orthorhombic ScNiAl (0 1 0) surface (space group #63), spin-unpolarized | r2SCAN | work function: 3.57 eV